First-principles data

According to optPBE-vdW, the Sn_In× defect (site 1 of 2) in SnIn2YSe4 (space group #10) (32-atom cell) has a density of states within about 0.4 eV of the Fermi level of 0.275 states/eV per atom.
According to hybrid DFT (HSE06), the (110) surface of ScNiAl4 (space group P21/m) (3.8 Å film) has a work function of 4.20 eV.
According to HSE06+D3(BJ), a neutral Se vacancy (site 2 of 3) in Sb6SSe3Te5 (space group P1) (30-atom cell) has a computed widest gap near the Fermi level of 0.571 eV and a computed gap between filled and empty levels of 0.571 eV.
At the DFT (PBEsol) level, the (10-10) surface plane of Re2Lu (space group #194) (4.6 Å film) shows a work function of 3.50 eV.
According to r²SCAN+D3(BJ), the Na_Ca defect (4-fold site) in SnCa3F2 (space group #63) (1 in 12) has a net spin moment of the cell of 1 μB and a largest spin moment on one atom of 0.179 μB.
According to DFT (r2SCAN), Ta6MoW4Co (space group Imm2) has a formation energy of -0.09 eV/atom.
According to SevenNet-0 (machine-learned potential), Sc2ZrCo3 (space group P4/mmm) has an elastic constant C44 of 29.97 GPa, a Poisson's ratio (Hill average) of 0.403, a longitudinal speed of sound in a polycrystal of 5.225 km/s, a transverse speed of sound in a polycrystal of 2.106 km/s and an elastic Debye temperature of 284.2 K.
At the DFT (r2SCAN) level, the (100) surface plane of AlTaB (space group #63) (8.2 Å film) shows a density of states within about 0.2 eV of the Fermi level of 0.632 states/eV per atom.